First-principles data

Crystal	Space group	Functional	Calculated band gap E_g [eV]
Ga8BiSb7	F-43m	HSE06 with spin-orbit coupling	0.21